hexagonal Sr2AuSi3 (space group P6/mmm, #191) (gap: HSE06, wavelength: 365, period: 100, width: 30, height: 150) was studied in Meep, on r2SCAN, where its extinction ratio of the wire-grid polarizer at 365 nm equals 30.0 dB and its transmittance of the wire-grid polarizer at 365 nm equals 65 %.
A (10-11) slab of rhombohedral MgGeTe2 (space group R-3m, #166) was studied in r2SCAN+rVV10, where its specific surface energy equals 0.46 J m-2.